Simulation summary

When an O atom (bonded to 3 Ga; 2.80 Å from the defect) at an O vacancy (charge 0; the missing O was bonded to 1 In and 2 Ga; nearest metals Ga at 1.4 Å, In at 2.0 Å, Ga at 2.7 Å, Ga at 2.9 Å and Ga at 3.3 Å) in amorphous In-Ga oxide (In:Ga = 1:5) is calculated with HSE06 on r2SCAN geometries (remark: such values missed their lab check; a learned potential made the glass), the quadrupole coupling C_Q of ¹⁷O is 4.24 MHz. We ran LAK on r2SCAN geometries on an O atom (bonded to 1 In and 2 Ga; 3.81 Å from the defect) at interstitial H (charge +1; as a hydroxyl; nearest metals Ga at 2.4 Å, Ga at 2.5 Å, In at 2.6 Å, Ga at 2.9 Å and In at 3.3 Å) in amorphous In-Ga oxide (In:Ga = 1:2) (remark: such values missed their lab check; a learned potential made the glass; includes a lasting rearrangement of the glass) and found that its quadrupole coupling C_Q of ¹⁷O is -5.78 MHz. We ran r2SCAN+rVV10 on polar orthorhombic Hf0.5Zr0.5O2 (space group Pca2_1) with 3.12% of the cations replaced by Y and 1.56% of the anions replaced by H (stress-free, one quasi-random Zr16Hf15YO63H cell, uniform polarization reversal with oxygen crossing the cation planes, through Pbcm) and found that its volume per cation site (at the transition state) is 32.83 Å³ and its calculated band gap (at the transition state) is 4.7 eV. We ran HSE06 on a fluorine substitutional on oxygen adjacent to an yttrium substitutional on hafnium in zircon-type hafnium silicate (in its lowest form at each charge) (remark: the supercell may bias an open shell's anisotropy; not checked against measurements) and found that its transition level above the valence band top at a hydrostatic volume change of -1.5% (+1/0) is 0.007 eV, its transition level above the valence band top at a hydrostatic volume change of +1.5% (+1/0) is 0.058 eV, its transition level above the valence band top at +2% biaxial strain in the (001) plane (+1/0) is 0.111 eV, its transition level above the valence band top at -1% strain under uniaxial stress along [100] in the most favourable orientation (+1/0) is 0.034 eV and its transition level above the valence band top at +1% strain under uniaxial stress along [100] in the most favourable orientation (+1/0) is 0.076 eV. We ran ωB97X-D3(BJ) on the pre-reaction complex of the gas-phase protonolysis Zr(N(CH3)2)4 + N2H4 → Zr(N(CH3)2)3(NH2NH) + HN(CH3)2 (singlet) and found that its entropy at 298 K and 1 bar relative to the separated reactants is -170.1 J/(mol K) and its total Hirshfeld charge on the first reactant's atoms is -0.17 e. We ran PBE0-D3(BJ)//ωB97X-D3(BJ) on gaseous Y(NMe2)3 (name: tris(dimethylamido)yttrium) (remark: not checked against measurements) and found that its vertical ionization energy is 6.82 eV, its adiabatic ionization energy is 6.66 eV, its vertical electron affinity is 0.23 eV, its adiabatic electron affinity is 0.52 eV and its anion vertical detachment energy is 0.69 eV. When the reaction O-Co(C5H5)* + H2S → O-Co(SH)* + CpH (co-reactant's ligand exchange; following O-H* + CoCp2 → O-Co(C5H5)* + CpH; the grafted Co is bonded to one O and one OH of the surface) on low-cristobalite SiO2(101) with 4.9 single silanol groups per square nanometre (1.63 nm² cell) is calculated with transition-state theory on rev-vdW-DF2//r2SCAN+rVV10 (remark: r2SCAN+rVV10 missed its lab check on barriers; a higher saddle may lie on the way; a spin crossing wasn't calculated; the products lie above the transition state; the reference surface isn't in its lowest form), the log10 of the rate constant of crossing the barrier in s⁻¹ (from the adsorbed state, 100 °C) is 5.8, the log10 of the rate constant of crossing the barrier in s⁻¹ (from the adsorbed state, 200 °C) is 7.2, the log10 of the rate constant of crossing the barrier in s⁻¹ (from the adsorbed state, 300 °C) is 8.2 and the log10 of the rate constant of crossing the barrier in s⁻¹ (from the adsorbed state, 400 °C) is 8.8. When tantalum at an interstitial site in BiSbTe3 [P2/m] (an ordered alloy) is calculated with DD-RSH-CAM (remark: a lower state may be missing; a further charge may be stable; this method missed its lab check), the lowest stable charge is 0.00 e. We ran DD-PBE0 on HSE06 geometries on a rhenium substitutional on gallium in wurtzite gallium nitride (charge +3, spin 1/2, about Cs symmetry, nucleus: N with 1 Re at 1.87 Å and 3 Ga at 2.05 to 2.11 Å, 1.87 Å from the atom with the most spin, mean of 2 alike) and found that its isotropic ¹⁴N hyperfine coupling a is -1.42 MHz, its axial ¹⁴N hyperfine coupling b (A∥ = a + 2b) is 3.17 MHz, its quadrupole coupling eQVzz/h of ¹⁴N is -0.69 MHz and its net spin on the atom (in its Voronoi cell) is 0.050 electrons. When the O adatom on Rh(211) at an initial EtCp coverage of 1.7 nm⁻² (1.78 nm² cell) is calculated with optB88-vdW//rev-vdW-DF2 (remark: the same calculation in rev-vdW-DF2 missed its lab check on clean surfaces), the formation energy (against H2O(g) and H2(g)) is -0.15 eV. We ran r2SCAN on a Ga atom (bonded to 4 O at 1.84 to 1.89 Å) (the higher in coupling of 2 such) in amorphous Ga-Zn mixed oxide with a molar Ga-to-Zn ratio of 2:1 (defect-free, quenched sample 4) (remark: such values missed their lab check; a learned potential made the glass) and found that its quadrupole coupling C_Q of ⁷¹Ga is 25.0 MHz and its field-gradient asymmetry η is 0.36. We ran rev-vdW-DF2 on an ordered monolayer of the amine C6H7N (R-NH2 → RNH2*, R = phenyl) on bare Au(111) (3.43 molecules per nm², 1 per cell) (remark: not checked against measurements; without the herringbone reconstruction) and found that its reaction energy per molecule (from the uncoated surface and the gas, negative if favourable) is -0.82 eV, its reaction energy per area (from the uncoated surface and the gas, negative if favourable) is -2.8 eV/nm² and its work function of the uncoated surface is 5.47 eV. We ran HSE06 on r2SCAN+rVV10 geometries on a bilayer of α-In2Se3-type In2S3 (fourfold side up) on α-In2Se3-type In2S3 (fourfold side down) in AbBcA BaCcB stacking (at -4% biaxial strain, sites lettered from the bottom, anions in capitals) (remark: not checked against measurements; a layer's own planes slip at some shifts, so it may keep its form only by symmetry) and found that its calculated band gap is 1.9 eV. We ran PBEsol on rescaled r2SCAN geometries on a free-standing (112) slab, 1.75 nm thick, of niobium phosphide [I41md] (16 atomic layers, unlike faces with the top one Nb-terminated) (remark: functionals differ widely on its moments) and found that its density of states at the Fermi level is 0.274 states/(eV atom). When the reaction Ru(acac)3* → Ru(CH3C(O)CC(CH3)O)(acac)2* + H* on Al-terminated RuAl(100) precovered with 11.2 H per nm² (1.61 nm² cell, acac: acetylacetonate) is calculated with r2SCAN+rVV10//rev-vdW-DF2 (remark: the same calculation in rev-vdW-DF2 missed its lab check on clean surfaces' barriers; the barrier may be far too high, as the path may not begin at the reactant's lowest pose; any barrier to entering the layer is left out), the energy of the transition state relative to the gas-phase reactant is -2.64 eV. We ran RPBE//rev-vdW-DF2 on the reaction chd* → cyclo[CH2CHCHCHCHCH]* + H* on Ru(0001) precovered with 1.3 PhEt per nm² (1.59 nm² cell, PhEt: ethylbenzene, chd: 1,3-cyclohexadiene) (remark: the clean surface's cell may differ in width; the top lies below the separated reactants or products) and found that its energy of the transition state less that on the clean surface, both relative to the gas is 0.51 eV.